DFT results

compound	system	theory	remark	Hf 5d character of the added electron's orbital in the geometry-optimised anion [%]	Hf 6s character of the added electron's orbital in the geometry-optimised anion [%]	C 2p character of the added electron's orbital in the geometry-optimised anion [%]	residual weight of the relaxed anion's extra-electron orbital after projecting out the occupied free-atom shells [%]	RMS orbital radius of the additional electron in the relaxed negative ion [Å]
gaseous Hf(iPr)(NMe2)3	name: tris(dimethylamido)(isopropyl)hafnium	ωB97M-V//ωB97X-D3(BJ)	the ion is at best metastable	66	16	5	7	2.1